* low-density amorphous InGaZnO4 (5.53 g/cm³), O atom (bonded to 3 In and 1 Zn; 3.24 Å from the defect) at interstitial H (charge +1; as a hydroxyl; nearest metals Zn at 2.4 Å, Zn at 2.5 Å, Zn at 2.7 Å, In at 3.1 Å and Ga at 3.4 Å): HSE06 on r²SCAN geometries (remark: such values missed their lab check; a learned potential made the glass; includes a lasting rearrangement of the glass) quadrupole coupling C_Q of ¹⁷O -3.24 MHz